Simulation summary

When tetragonal ScInN2 (P4/mmm) is calculated with revPBE (remark: doubtful: it includes the strain energy of another functional's geometry), the ΔE_f is -0.76 eV atom⁻¹.
We ran SevenNet-0 (machine-learned potential) on monoclinic Sr5SbP2O12 (P2/m) and found that its ΔE_f is -2.36 eV atom⁻¹.
We ran MACE-MPA-0 (machine-learned potential) on monoclinic CdZn6O7 (C2/m) and found that its ΔE_f is -1.37 eV atom⁻¹.
We ran GGA-PBE on a sheet of Ti2Sn2S4Te3Se and found that its ΔE_f is -0.63 eV atom⁻¹.
When a 2D form of rhombohedral MnZnPCl (R3m) (1L) is calculated with DFT-LDA (remark: not the ground state; doubtful: it includes the strain energy of another functional's geometry), the ΔE_f is -0.09 eV atom⁻¹.
When hexagonal WMo3Se4Te4 (P-6m2) is calculated with r2SCAN+rVV10 (remark: doubtful: it includes the strain energy of another functional's geometry), the ΔE_f is -0.44 eV atom⁻¹.
We ran DFT-LDA on tetragonal GaAlWO6 (P-42_1m) (remark: doubtful: it includes the strain energy of another functional's geometry) and found that its ΔE_f is -2.63 eV atom⁻¹.
When orthorhombic SnSi3CGe3 (Amm2) is calculated with LAK (remark: doubtful: it includes the strain energy of another functional's geometry), the ΔE_f is 0.27 eV atom⁻¹.
We ran PET-OMAD-S (machine-learned potential) on cubic TaW3C4 (Pm-3m) and found that its ΔE_f is 0.00 eV atom⁻¹.
When monoclinic LaYTa2O8 (C2) is calculated with LAK (remark: doubtful: it includes the strain energy of another functional's geometry), the ΔE_f is -3.63 eV atom⁻¹.
When monoclinic Pd2TeS3 (P2_1) is calculated with MACE-MPA-0 (machine-learned potential), the ΔE_f is -0.16 eV atom⁻¹.
We ran GGA-PBE on trigonal GeSi2C2Sn (P3m1) (remark: doubtful: it includes the strain energy of another functional's geometry) and found that its ΔE_f is 0.46 eV atom⁻¹.